{"compound": "diamond (carbon)", "system": "substitutional O atom paired with a substitutional Sn atom (O_C–Sn_C), charge -1, spin 1/2, about C1 symmetry, nucleus: Sn with 1 O at 1.84 Å and 7 C at 1.92 to 2.56 Å, part of the defect, 2.52 Å from the atom with the most spin", "method": "HSE06", "net spin within the atom's Voronoi cell [electrons]": 0.005, "Ns↑ − Ns↓ in the atom's PAW sphere [electrons]": -0.004, "Np↑ − Np↓ in the atom's PAW sphere [electrons]": -0.007, "d-projected spin magnetization within the atom's PAW sphere [electrons]": 0.017, "f component of the site's PAW-sphere spin magnetisation [electrons]": 0.003}
{"compound": "monoclinic ZrO2", "space_group": "P21/c", "system": "Cl on O's site next to Y on Zr's site, charge -1, spin 1/2, on the O site with 3 Zr at a mean 2.09 Å, about C1 symmetry, nucleus: Cl with 2 Zr at 2.44 to 2.46 Å, 3 O at 2.62 to 2.75 Å and 1 Y at 2.67 Å, part of the defect, 2.46 Å from the atom with the most spin", "method": "DD-PBE0 on HSE06 geometries", "net spin within the atom's Voronoi cell [electrons]": 0.014}